Calculated properties

When Zr2Ni9In [P4/mmm] is calculated with DFT-r2SCAN, the relative change in magnetic moment per unit volumetric strain, (dM/M)/(dV/V) is 2.87 and the K is 182 GPa.